Computed values

Task: estimate the PET-MAD-S 1.6 (machine-learned potential) result for an isolated sheet of Al3In2GaSe6.
Answer: E_mix (reference: In5GaSe6 and Al5GaSe6 sheets of the same type) -7.773 meV per atom